Computed values

When Mg2InTaO6 (R3) is calculated with r2SCAN+rVV10, the density ρ is 6.58 g/cm³, the E_hull (compound itself excluded from the hull) is 19 meV atom⁻¹ and the crystal binding energy relative to isolated atoms is 5.99 eV atom⁻¹.
When zircon-type LuVO4 (I4_1/amd) is calculated with strained cells' levels (r2SCAN, without spin-orbit coupling), the electron deformation potential is 0.9 eV.
We ran r2SCAN+rVV10 on pavonite (AgBi3S5) and found that its net magnetization is 0.00 Bohr magnetons per atom.
When La2PSe (R-3m) is calculated with phonons alone in r2SCAN, at 300 K, the electron mean free path at 300 K is 9.9 nm and the resistivity due to electron-phonon scattering at 300 K is 21.18 μΩ cm.
We ran r2SCAN+rVV10 on the (0001) face of GeS2 (R-3m) and found that its surface energy σ is 0.15 J m-2.
When YAlC (Cmcm) is calculated with phonons alone in r2SCAN, at 300 K, the electron mean free path λ at 300 K (r2SCAN, with any SOC correction) is 20.3 nm and the intrinsic (phonon-limited) resistivity ρ_e-ph at T = 300 K (r²SCAN plus SOC correction, if any) is 22.11 μΩ cm.
When AlAsO3 (R-3) is calculated with r2SCAN0, the ε_∞ is 2.95, the lowest optical phonon frequency at Γ is 198 cm-1 and the maximum phonon frequency ω_max at Γ (with NAC) is 896 cm-1.
When Mo2S3 (P2_1/m) is calculated with r2SCAN, from the optical spectrum, the ħω_p (Drude) is 2.85 eV.
When chalcopyrite ZnGeP2 (I-42d) is calculated with AMSET without the carriers' screening of phonons (r2SCAN's bands fitted to HSE06's, with spin-orbit coupling), the hole drift mobility μ computed using AMSET at a carrier density of 10¹⁹ cm⁻³ and 900 K is 47 cm2/V·s.
When defect chalcopyrite ZnAl2Te4 is calculated with r2SCAN+rVV10, the net magnetization is 0.00 Bohr magnetons per atom.
When Mg3HgTe4 (P-43m) is calculated with strained cells' stresses (r2SCAN+rVV10), the input longitudinal modulus for the AMSET calculation is 57 GPa.
When K2Cu3Ge5O14 (P-1) is calculated with r2SCAN+U with the gap of HSE06, with independent particles, the optical constant k of the film at 365 nm is 0.00 and the film refractive index at 365 nm is 1.86.
When GaVO3 (P6_3/mmc) is calculated with r2SCAN+U, the cell volume per atom is 10.4 Å^3/atom.
When Cd4TeS3 (I-42m) (temperature: 300, bands: hse06, carriers: electrons, doping: 19) is calculated with r2SCAN's bands fitted to HSE06's (with spin-orbit coupling), the HSE06+SOC band gap of the bands used is 1.71 eV.
When the (0 0 1) face of alpha-SrAl2O4 is calculated with DFT-r2SCAN, the surface energy σ is 1.31 J m-2.
We ran DFT-r2SCAN on Ca4Sb2Te (I-42d) and found that its theoretical electronic band gap is 1.62 eV.